Calculated properties

compound; space group; theory; remark; formation energy [eV/atom]
CaLa2Zn; Immm; r2SCAN+SOC; -; -0.11
Sn2AuPd8; Immm; GGA-PBEsol; -; -0.36
Sn2PdLa; Cmcm; optB88-vdW; doubtful: it includes the strain energy of another functional's geometry; -0.65
MoZrSi; Pnma; r2SCAN+SOC; doubtful: it includes the strain energy of another functional's geometry; -0.77
SnZn3RhLa3Ge; P-6; MS-PBEl; doubtful: it includes the strain energy of another functional's geometry; -0.66
Sn4Tl4Ca4LiNa3; P-43m; HSE; -; -0.38
Ag6Sr2Ba; P6/mmm; r²SCAN; -; -0.28
ordered Ta1.25Nb0.75N3; Pm; r2SCAN+SOC; doubtful: it includes the strain energy of another functional's geometry; -1.20
CuTi5HfTe2; Amm2; GGA-PBEsol; -; -0.39
Ag3Cu2NiIr; Cm; DFT-LDA; doubtful: it includes the strain energy of another functional's geometry; 0.26
InAl3Cd2O8; R-3m; SCAN+rVV10; -; -2.52
Cd3Pb4SeTe6; C2/m; HSE; doubtful: it includes the strain energy of another functional's geometry; -0.44
TlOsO3; R-3; DFT-LDA; doubtful: it includes the strain energy of another functional's geometry; -1.16
Hf3WSc3N8; R-3m; OFR2; doubtful: it includes the strain energy of another functional's geometry; -1.81
Rb2MgCl2I2; I4/mmm; SevenNet-l3i5+D3(BJ) (machine-learned potential); -; -1.87
η-Ti3N2; -; PET-MAD-S 1.6 (machine-learned potential); -; -1.70
Sr4Cu4SOSe2F4; I4mm; r²SCAN; -; -2.25
ordered HfSi0.25Ge0.75; Pm-3m; PET-OMAD-S (machine-learned potential); -; -0.66
Hf3TaNb2C6; C2/m; GGA-PBEsol; -; -0.86
Al2AgAu2Ca; P-3m1; GGA-PBEsol; -; -0.54
ZnMg2BN3; P6_3/mmc; vdW-DF-C09; doubtful: it includes the strain energy of another functional's geometry; -0.94
Ni7Co2Fe3; C2; GGA-PBEsol; -; -0.06
InAgMgSe2S; Cm; r²SCAN; -; -0.85
PtCoSi; F-43m; r²SCAN; doubtful: it includes the strain energy of another functional's geometry; -0.51